{"formula": "PbZnS2", "sg": "P-6m2", "xc": "rev-vdW-DF2", "me* [m_0]": 0.26}
{"formula": "Ga3Ge2", "sg": "P4/mbm", "xc": "PET-OMat-S (machine-learned potential)", "average volume per atom [Å3/atom]": 20.1}
{"formula": "HfVO4", "sg": "Cmmm", "case": "+3% biaxial strain in the (001) plane", "xc": "PBEsol", "remark": "doubtful", "E(ε) − E(0) [meV/atom]": 18.94}
{"formula": "CdZnO2", "sg": "P3m1", "xc": "r2SCAN", "average volume per atom [Å3/atom]": 13.9}